triclinic SnRb2Se2S [P-1, No. 2] was studied in r2SCAN+rVV10 shifted to the HSE06 gap, where its refractive index in the long-wavelength limit equals 2.04, its electronic dielectric constant equals 4.18, its real part of the complex refractive index at 589 nm equals 2.15, its zero-frequency electronic birefringence Δn(0) equals 0.196, its birefringence Δn at 589 nm equals 0.242 and its Abbe number equals 12.